We ran r2SCAN+rVV10 on Sr₃AsP (space group #14) and found that its gap slope with pressure is 37.8 meV/GPa, its theoretical gap slope with log volume is -1.38 eV, its theoretical least direct gap slope with log volume is -1.38 eV and its hydrostatic bulk modulus is 36.6 GPa.
When C₄H₁₂BN (space group #2) is calculated with r2SCAN+rVV10, the gap slope with pressure is 122 meV/GPa, the theoretical gap slope with log volume is -1.34 eV and the hydrostatic bulk modulus is 11.0 GPa.
When Pb₂VO₂(SeO₃)₂Cl (space group #4) is calculated with r2SCAN, the gap slope with pressure is -79.1 meV/GPa, the theoretical gap slope with log volume is 3.10 eV, the theoretical least direct gap slope with log volume is 3.04 eV and the hydrostatic bulk modulus is 39.1 GPa.
When Ba₅P₈ (space group #12) is calculated with r2SCAN+rVV10, the gap slope with pressure is 61.5 meV/GPa, the theoretical gap slope with log volume is -2.65 eV, the theoretical least direct gap slope with log volume is 1.98 eV and the hydrostatic bulk modulus is 43.0 GPa.
When KBaPSe₄ (space group #62) is calculated with r2SCAN+rVV10, the gap slope with pressure is -187 meV/GPa, the theoretical gap slope with log volume is 3.46 eV, the theoretical least direct gap slope with log volume is 3.49 eV and the hydrostatic bulk modulus is 18.6 GPa.
When SrCaMgSbP (space group Cmc21) is calculated with r2SCAN+rVV10, the gap slope with pressure is -27.0 meV/GPa, the theoretical gap slope with log volume is 1.19 eV, the theoretical least direct gap slope with log volume is 1.04 eV and the hydrostatic bulk modulus is 44.2 GPa.
We ran r2SCAN+U on V₂OF₅ (space group #1) and found that its gap slope with pressure is -24.0 meV/GPa, its theoretical gap slope with log volume is 0.56 eV, its theoretical least direct gap slope with log volume is 0.65 eV, its log moment slope with log volume is 0.04 and its hydrostatic bulk modulus is 23.1 GPa.
When MgZrPd₂Sb₂ (space group #122) is calculated with r2SCAN, the gap slope with pressure is -1.5 meV/GPa, the theoretical gap slope with log volume is 0.17 eV, the theoretical least direct gap slope with log volume is 0.37 eV and the hydrostatic bulk modulus is 108 GPa.
We ran r2SCAN on Ba₅Eu₈Zn₄O₂₁ (space group #87) and found that its gap slope with pressure is 5.0 meV/GPa, its theoretical gap slope with log volume is -0.61 eV, its theoretical least direct gap slope with log volume is -0.61 eV, its log moment slope with log volume is 0.14 and its hydrostatic bulk modulus is 121 GPa.
We ran r2SCAN+rVV10 on C₁₂H₁₀N₂S₂ (space group #4) and found that its gap slope with pressure is -30.8 meV/GPa, its theoretical gap slope with log volume is 0.33 eV, its theoretical least direct gap slope with log volume is 0.65 eV and its hydrostatic bulk modulus is 10.9 GPa.
We ran r2SCAN on ZnSc₂S₄ (space group #62) and found that its gap slope with pressure is -18.4 meV/GPa, its theoretical gap slope with log volume is 1.43 eV, its theoretical least direct gap slope with log volume is 1.43 eV and its hydrostatic bulk modulus is 77.8 GPa.
When AgNO₃ (silver nitrate) (space group #161) is calculated with r2SCAN, the gap slope with pressure is -19.4 meV/GPa, the theoretical gap slope with log volume is 0.54 eV, the theoretical least direct gap slope with log volume is -0.87 eV and the hydrostatic bulk modulus is 28.1 GPa. In the lab, AgNO3 (Pbca) shows a bulk modulus of 28.8 GPa.
When K₂C₂O₄·H₂O (space group #15) is calculated with r2SCAN, the gap slope with pressure is -23.1 meV/GPa, the theoretical gap slope with log volume is 0.59 eV, the theoretical least direct gap slope with log volume is 0.67 eV and the hydrostatic bulk modulus is 25.5 GPa.
We ran r2SCAN+U on NiMnO(BO₃) (space group #7) and found that its gap slope with pressure is -1.8 meV/GPa, its theoretical gap slope with log volume is 0.28 eV, its theoretical least direct gap slope with log volume is -0.44 eV, its log moment slope with log volume is 0.19 and its hydrostatic bulk modulus is 155 GPa.
We ran r2SCAN+U on Mg₃Fe₄V₆O₂₄ (space group #2) and found that its gap slope with pressure is 10.5 meV/GPa, its theoretical gap slope with log volume is -0.99 eV, its theoretical least direct gap slope with log volume is -1.04 eV, its log moment slope with log volume is 0.05 and its hydrostatic bulk modulus is 93.8 GPa.
When Mg₄ZrN₄ (space group #2) is calculated with r2SCAN, the gap slope with pressure is 16.3 meV/GPa, the theoretical gap slope with log volume is -1.84 eV, the theoretical least direct gap slope with log volume is -2.47 eV and the hydrostatic bulk modulus is 113 GPa.
We ran r2SCAN+rVV10 on C₁₁H₂₀N₂O₃ (space group #1) and found that its gap slope with pressure is 66.2 meV/GPa, its theoretical gap slope with log volume is -0.88 eV, its theoretical least direct gap slope with log volume is 0.01 eV and its hydrostatic bulk modulus is 13.3 GPa.
When C₁₂H₁₀Co₂O₁₁S₂ (space group #15) is calculated with r2SCAN+rVV10, the gap slope with pressure is -74.1 meV/GPa, the theoretical gap slope with log volume is 2.12 eV, the theoretical least direct gap slope with log volume is 2.08 eV, the log moment slope with log volume is -0.01 and the hydrostatic bulk modulus is 28.6 GPa.
When SrAgSb (space group #194) is calculated with r2SCAN+rVV10, the gap slope with pressure is -35.0 meV/GPa, the theoretical gap slope with log volume is 1.59 eV and the hydrostatic bulk modulus is 45.4 GPa.
We ran r2SCAN+U on Ba₂ScMoO₆ (space group #139) and found that its gap slope with pressure is -12.0 meV/GPa, its theoretical gap slope with log volume is 1.91 eV, its theoretical least direct gap slope with log volume is 1.91 eV, its log moment slope with log volume is 0.45 and its hydrostatic bulk modulus is 159 GPa.
When Y2O(CN2)2 (space group C2/c) is calculated with r2SCAN, the gap slope with pressure is -0.5 meV/GPa, the theoretical gap slope with log volume is 0.06 eV, the theoretical least direct gap slope with log volume is -0.35 eV and the hydrostatic bulk modulus is 120 GPa.
We ran r2SCAN+rVV10 on Ba₂InAsSe₅ (space group #36) and found that its gap slope with pressure is 14.5 meV/GPa, its theoretical gap slope with log volume is -0.62 eV, its theoretical least direct gap slope with log volume is -0.25 eV and its hydrostatic bulk modulus is 42.7 GPa.
When ScCrV2O6 (space group P1) is calculated with r2SCAN+U, the gap slope with pressure is -7.1 meV/GPa, the theoretical gap slope with log volume is 1.51 eV, the theoretical least direct gap slope with log volume is 1.47 eV, the log moment slope with log volume is 0.30 and the hydrostatic bulk modulus is 212 GPa.
When Sc₂(SeO₃)₃ (scandium selenite) (space group #176) is calculated with r2SCAN, the gap slope with pressure is 70.9 meV/GPa, the theoretical gap slope with log volume is -1.30 eV, the theoretical least direct gap slope with log volume is -1.48 eV and the hydrostatic bulk modulus is 18.4 GPa.
We ran r2SCAN on SrGeN₂ (space group #15) and found that its gap slope with pressure is 13.1 meV/GPa, its theoretical gap slope with log volume is -1.62 eV, its theoretical least direct gap slope with log volume is -1.93 eV and its hydrostatic bulk modulus is 124 GPa.
We ran r2SCAN on MgCdS₂ (space group #122) and found that its gap slope with pressure is 60.4 meV/GPa, its theoretical gap slope with log volume is -3.63 eV, its theoretical least direct gap slope with log volume is -3.63 eV and its hydrostatic bulk modulus is 60.1 GPa.
We ran r2SCAN+rVV10 on BiAuF₈ (space group #11) and found that its gap slope with pressure is -95.4 meV/GPa, its theoretical gap slope with log volume is 3.66 eV, its theoretical least direct gap slope with log volume is 3.74 eV and its hydrostatic bulk modulus is 38.4 GPa.
We ran r2SCAN on Sr2Hf3O8 (space group C2/m) and found that its gap slope with pressure is 6.4 meV/GPa, its theoretical gap slope with log volume is -0.74 eV and its hydrostatic bulk modulus is 115 GPa.
We ran r2SCAN+rVV10 on K₃TaTeSe₃ (space group #160) and found that its gap slope with pressure is -22.0 meV/GPa, its theoretical gap slope with log volume is 0.40 eV, its theoretical least direct gap slope with log volume is 0.45 eV and its hydrostatic bulk modulus is 18.3 GPa.
When CdZnTeSe (space group #156) is calculated with r2SCAN+rVV10, the gap slope with pressure is 10.6 meV/GPa, the theoretical gap slope with log volume is -0.53 eV, the theoretical least direct gap slope with log volume is -0.53 eV and the hydrostatic bulk modulus is 49.5 GPa.
When ZnSb4(NH3)6S7 (space group P-1) is calculated with r2SCAN+rVV10, the gap slope with pressure is -46.1 meV/GPa, the theoretical gap slope with log volume is 0.90 eV, the theoretical least direct gap slope with log volume is 1.16 eV and the hydrostatic bulk modulus is 19.4 GPa.
When Mn3SnO8 (space group P63mc) is calculated with r2SCAN+U, the gap slope with pressure is 29.0 meV/GPa, the theoretical gap slope with log volume is -4.12 eV, the theoretical least direct gap slope with log volume is -4.72 eV, the log moment slope with log volume is 0.44 and the hydrostatic bulk modulus is 142 GPa.